Simulation summary

Cu(100) surface with a c(2×2) half layer of Cl in fourfold hollows, reaction HfCl4 → HfCl4 (which only trades Cl with the surface, and is left with no bond to it), A = 1.01 nm², P = 10 Pa
functional: transition-state theory on rev-vdW-DF2//r²SCAN+rVV10
remark: this method missed its lab check on sticking probabilities; a product has no bond to the surface, and might desorb
log kb (base 10, backward reaction, s⁻¹) at 250 °C: 0.8

bare cubic TaN(100), distorted, reaction Ru(EtCp)(dmpd) → C14H19Ru* + H* (by C-H scission, with the H going to the surface's N; Ru(EtCp)(dmpd) = (2,4-dimethylpentadienyl)(ethylcyclopentadienyl)ruthenium), 1.54 nm² cell, gas at 10 Pa
functional: transition-state theory on r²SCAN+rVV10
remark: this method missed its lab check on sticking probabilities; a higher saddle may lie on the way; a structure isn't fully relaxed; crowded by its periodic images; its electronic state is in doubt; the adsorbed molecule has a nearly broken bond; the ideal slab's distortion is peculiar to this cell; the product can fall back, so it assumes a further step that takes 1 s; with estimated vibrations
log10(r_net / s⁻¹) per site at 150 °C, competing reactions neglected: -6.0
log10(r_net / s⁻¹) per site at 250 °C, competing reactions neglected: -4.4
log10(r_net / s⁻¹) per site at 350 °C, competing reactions neglected: -3.5
log10(r_net / s⁻¹) per site at 450 °C, competing reactions neglected: -2.8

a-SiO2 with an OH site density of 4.1 sites/nm², GaCl3 adsorbed on a full inhibitor layer of (dimethylamino)trimethylsilane (bound by SiMe3(NMe2) + H* → SiC3H9* + C2H7N; 2.8 per nm²), A = 1.45 nm², P = 10 Pa
functional: transition-state theory on HSE06-D3(BJ)//r²SCAN+rVV10
remark: not checked against measurements; one patch of a glass that a learned potential made; the slab has a lower form; with estimated vibrations
log10 θeq of the intact molecule at 250 °C, neglecting reactions: -6.3

a-HfO2 with 6.7 F/nm², tetrakis(ethylmethylamido)hafnium adsorbed, in-plane cell area 1.19 nm²
functional: HSE06-D3(BJ)//r²SCAN+rVV10
remark: not checked against measurements; crowded by its periodic images; one patch of a glass that a learned potential made; the slab has a lower form
adsorption energy of the intact molecule, negative when bound: -2.94 eV

TiN(100) (clean surface), reaction Mo(cht)(CO)3 → C10H7MoO3* + H* (by C-H scission, on the surface's metal atoms; Mo(cht)(CO)3 = tricarbonyl(cycloheptatriene)molybdenum) at a full inhibitor layer of pyridine (bound by pyridine → C5H4N* + ½ H2; 4.5 per nm²), less one molecule per cell,, in-plane cell area 1.78 nm²
functional: rev-vdW-DF2//r²SCAN+rVV10
remark: not checked against measurements; a product has no bond to the surface, and might desorb
ΔE_rxn (separated reactants → adsorbed products): 0.67 eV

bare Mo(110), tris(tert-butoxy)(hydroxy)silane adsorbed on a full inhibitor layer of butanethiol (bound by BuSH → C4H9S* + ½ H2; 5.9 per nm²), 1.54 nm² cell
functional: optB88-vdW//r²SCAN+rVV10
remark: not checked against measurements
adsorption energy of the intact molecule, negative when bound: -0.89 eV

amorphous-like RuO2 layer on Ru(0001) with 3.8 surface OH per nm² (modelling Ru's native oxide), tricarbonyl(trimethylenemethane)ruthenium adsorbed on a full inhibitor layer of acetylacetone (enol) (bound by Hacac + OH* → C5H7O2* + H2O; 2.5 per nm²), A = 1.57 nm², P = 10 Pa
functional: transition-state theory on rev-vdW-DF2//r²SCAN+rVV10
remark: not checked against measurements; its electronic state is in doubt; one patch of a glass that a learned potential made; with estimated vibrations
log10 θeq of the intact molecule at 250 °C, neglecting reactions: -6.5

β-Si3N4(0001) with 6.0 OH and 6.0 NH per nm², carrying the product of O-H* + Ru(EtCp)(NC4H4) → O-Ru(EtCp)* + pyrrole, H2 adsorbed, 1.50 nm² cell, gas at 10 Pa
functional: transition-state theory on optB88-vdW//r²SCAN+rVV10
remark: not checked against measurements; the slab has a lower form
log10 θeq of the intact molecule at 250 °C, neglecting reactions: -6.0

W (110), bare, reaction Mo(MeCp)(CO)2(NO) → O* + C8H7MoNO2* (Mo(MeCp)(CO)2(NO) = dicarbonyl(methylcyclopentadienyl)(nitrosyl)molybdenum) at a full inhibitor layer of aniline (bound by aniline → C6H6N* + ½ H2; 2.7 per nm²), less one molecule per cell,, A = 1.48 nm², P = 10 Pa
functional: transition-state theory on r²SCAN+rVV10
remark: not checked against measurements; an upper limit; with estimated vibrations
base-10 logarithm of the reactive sticking coefficient, 250 °C: 0.0

bare Ir(111), reaction Ru(EtCp)2 → C14H17Ru* + H* (by C-H scission; Ru(EtCp)2 = bis(ethylcyclopentadienyl)ruthenium), 1.02 nm² cell
functional: RPBE//r²SCAN+rVV10
remark: not checked against measurements
ΔE, separated reactants → adsorbed products, annealed surface: 0.84 eV

hydroxylated monoclinic ZrO2(-111), with 4.5 bridging OH per nm², carrying the product of Mo(C6H6)2 → Mo(C6H6)* + C6H6, H2 adsorbed, in-plane cell area 1.33 nm²
functional: HSE06-D3(BJ)//r²SCAN+rVV10
remark: not checked against measurements; the precursor's own reaction is doubtful
adsorption energy of the intact molecule, negative when bound: -0.14 eV

Cl-covered Si0.5Ge0.5(100)-(2×1) in which both atoms of every dimer carry one Cl each, reaction Cl* + SiH3Cl → H* + SiH2Cl2, in-plane cell area 1.22 nm²
functional: HSE06-D3(BJ)//r²SCAN+rVV10
remark: r2SCAN+rVV10 missed its lab check on barriers; one random arrangement of the alloy
activation barrier from the adsorbed state: 1.40 eV
transition-state energy relative to the separated reactants: 1.14 eV

Ru (0001), bare, reaction [C8H18O3P]H* + Hf(NMe2)4 → [C8H18O3P]Hf(NMe2)3* + HNMe2 (Hf(NMe2)4 = tetrakis(dimethylamido)hafnium) at a full inhibitor layer of octylphosphonic acid (bound by OctPO3H2 → PC8H18O3* + ½ H2; 5.7 per nm²), in-plane cell area 1.57 nm²
functional: optB88-vdW//r²SCAN+rVV10
remark: not checked against measurements; a lower path may exist; an inhibitor lifts off the surface, over an unknown barrier; from a constrained structure, not a true saddle
transition-state energy relative to the separated reactants: 9.52 eV
activation barrier from the adsorbed state: 10.32 eV

bare Pt(111), bis(acetylacetonato)dicarbonylruthenium adsorbed, 1.67 nm² cell
functional: r²SCAN+rVV10
remark: the adsorbed molecule has a nearly broken bond
Δμ per cell on adsorption (positive for positive end outward): 1.34 e Å
work function change ΔΦ on adsorption: -1.44 eV
ZPE correction to the adsorption energy: -0.06 eV
ΔS_ads^harm at 250 °C, 1 bar: -254 J/(mol K)

amorphous WO3 slab with a surface OH density of 4.1 per nm², modeling the native oxide on tungsten, reaction O-H* + HfCl4 → O-HfCl3* + HCl at a full inhibitor layer of butylphosphonic acid (bound by BuPO3H2 + OH* → PC4H10O3* + H2O; 1.4 per nm²), A = 1.46 nm², P = 10 Pa
functional: transition-state theory on rev-vdW-DF2//r²SCAN+rVV10
remark: not checked against measurements; one patch of a glass that a learned potential made; with estimated vibrations
log10 of the rate constant from the adsorbed state in s⁻¹ at 250 °C: 5.8

2×1-reconstructed Si(100) with both atoms of each dimer terminated by one H apiece, reaction Si-H* + NiCp2 → Si-Ni(C5H5)* + CpH (NiCp2 = bis(cyclopentadienyl)nickel), A = 1.18 nm², P = 10 Pa
functional: transition-state theory on optB88-vdW//r²SCAN+rVV10
remark: r2SCAN+rVV10 missed its lab check on sticking probabilities; a spin crossing wasn't calculated; its electronic state is in doubt
log10(r_net / s⁻¹) per site at 150 °C, competing reactions neglected: -2.2
log10(r_net / s⁻¹) per site at 250 °C, competing reactions neglected: -1.9
log10(r_net / s⁻¹) per site at 350 °C, competing reactions neglected: -1.7
log10(r_net / s⁻¹) per site at 450 °C, competing reactions neglected: -1.6